formula, symmetry, system, functional, electron affinity χ [eV]
Ga2AlNP2, No. 44, "(1 0 0) face, 3.6 Å film", DFT (PBE), 4.06
LiOH, No. 129, "sheet, 1 layer", DFT-LDA, 1.32